First-principles data

TiFe$_{3}$Ga$_{2}$ (P4/mmm); DFT (r2SCAN) (remark: doubtful: it relaxed to a cell whose proportions differ from the given one's by over 8%); DOS near E$_{F}$ (about ±0.2 eV): 0.663 states/eV per atom; spin polarisation of the electronic states near the Fermi level: -37.47 %; maximum spin magnetic moment on a single atom: 2.489 Bohr magnetons
SrFeSn2Ge (I4mm); r2SCAN+rVV10; DOS near E$_{F}$ (about ±0.2 eV): 0.568 states/eV per atom; spin polarisation of the electronic states near the Fermi level: -44.33 %; maximum spin magnetic moment on a single atom: 2.206 Bohr magnetons
Ti$_{4}$NiRh (P4/mmm), (001) in-plane biaxial strain of -3%, no out-of-plane cell relaxation; WC (remark: doubtful: the average over energy may be far from the value at the Fermi level itself, and can even change the other way); DOS near E$_{F}$ (about ±0.2 eV): 0.653 states/eV per atom
Sc$_{2}$Pb (P4/nmm); OFR2; DOS near E$_{F}$ (about ±0.2 eV): 0.661 states/eV per atom
ZrIr$_{2}$Pt (P4/mmm); hybrid DFT (HSE06); DOS near E$_{F}$ (about ±0.2 eV): 0.295 states/eV per atom; mean Fermi speed: 8.090 10⁵ m/s
TaW$_{2}$S$_{4}$Se$_{2}$ (P3m1); rev-vdW-DF2; DOS near E$_{F}$ (about ±0.2 eV): 0.327 states/eV per atom
IrAl8 (I4/mmm), -2.25% biaxial strain in the (110) plane, other dimensions held; HISS; DOS near E$_{F}$ (about ±0.2 eV): 0.341 states/eV per atom; E(ε) − E(0): 14.70 meV/atom; average in-plane stress (tensile positive): -7.353 GPa
W3Pb (Pm-3n), +1.5% biaxial strain in the (111) plane; mBEEF; DOS near E$_{F}$ (about ±0.2 eV): 0.552 states/eV per atom; E(ε) − E(0): 6.406 meV/atom; average in-plane stress (tensile positive): 4.051 GPa
Ag$_{3}$Al$_{5}$ (Cm), (001) in-plane biaxial strain of +2%, no out-of-plane cell relaxation; optPBE-vdW; DOS near E$_{F}$ (about ±0.2 eV): 0.294 states/eV per atom
EuMg5 (C2/m); HSE12s; DOS near E$_{F}$ (about ±0.2 eV): 0.442 states/eV per atom; spin polarisation of the electronic states near the Fermi level: 11.40 %; maximum spin magnetic moment on a single atom: 7.164 Bohr magnetons; energy relative to the P6/mmm phase: 74.57 meV/atom
Ba$_{2}$SnIn (Cm), uniaxial [100] strain of -3%; DFT (r2SCAN); DOS near E$_{F}$ (about ±0.2 eV): 0.661 states/eV per atom; mean Fermi speed: 3.643 10⁵ m/s; E(ε) − E(0): 4.961 meV/atom; uniaxial stress (tension positive): -1.068 GPa
half-Heusler ErNiSb (F$\bar{4}$3m), (110) biaxial strain, ε = +2%; HSE12s; DOS near E$_{F}$ (about ±0.2 eV): 0.036 states/eV per atom; spin polarisation of the electronic states near the Fermi level: 18.75 %; maximum spin magnetic moment on a single atom: 3.038 Bohr magnetons
CsRbIrCl4Br2 (I-4m2), +3.6% biaxial strain in the (001) plane, other dimensions held; AM05 (remark: doubtful: the average over energy may be far from the value at the Fermi level itself, and can even change the other way); DOS near E$_{F}$ (about ±0.2 eV): 0.868 states/eV per atom
Sr4Au3Sb (I4/mmm), +2% biaxial strain in the (001) plane; LDA (VWN); DOS near E$_{F}$ (about ±0.2 eV): 0.572 states/eV per atom
Ta$_{2}$Se$_{3}$ (P2$_{1}$/m), (100) biaxial strain, ε = +0.75%; AM05; DOS near E$_{F}$ (about ±0.2 eV): 0.451 states/eV per atom
CoGaAl (P42/mmc), +3% uniaxial strain along [001]; DFT (PBEsol); DOS near E$_{F}$ (about ±0.2 eV): 0.536 states/eV per atom; E(ε) − E(0): 10.98 meV/atom; uniaxial stress (tension positive): 7.810 GPa
HfPd$_{2}$Se$_{6}$ (C2/m), (010) biaxial strain, ε = -1%; rVV10; DOS near E$_{F}$ (about ±0.2 eV): 0.238 states/eV per atom; E(ε) − E(0): 1.108 meV/atom; average in-plane stress (tensile positive): -0.711 GPa
WPt$_{7}$ (Fm$\bar{3}$m); WC (remark: doubtful); DOS near E$_{F}$ (about ±0.2 eV): 1.329 states/eV per atom
ScPt2Cd (P4/mmm), at 10 GPa; TM; DOS near E$_{F}$ (about ±0.2 eV): 0.259 states/eV per atom; mean Fermi speed: 8.043 10⁵ m/s
Cr$_{3}$Fe$_{5}$ (Cmmm), (001) biaxial strain, ε = +2%; mBEEF (remark: doubtful); DOS near E$_{F}$ (about ±0.2 eV): 0.845 states/eV per atom; spin polarisation of the electronic states near the Fermi level: -41.46 %; maximum spin magnetic moment on a single atom: 2.465 Bohr magnetons
Sc4ZrAu (P4/mmm); r2SCAN+SOC; DOS near E$_{F}$ (about ±0.2 eV): 1.361 states/eV per atom
GeSn$_{8}$C (R3m); MS-PBEl; DOS near E$_{F}$ (about ±0.2 eV): 0.210 states/eV per atom
hcp Ru (P63/mmc), -0.8% biaxial strain in the (0001) plane; DFT-LDA; DOS near E$_{F}$ (about ±0.2 eV): 0.736 states/eV per atom; mean Fermi speed: 7.377 10⁵ m/s; E(ε) − E(0): 3.948 meV/atom; average in-plane stress (tensile positive): -6.285 GPa
CrP (I4$_{1}$md); DFT (PBEsol); DOS near E$_{F}$ (about ±0.2 eV): 0.965 states/eV per atom; mean Fermi speed: 2.297 10⁵ m/s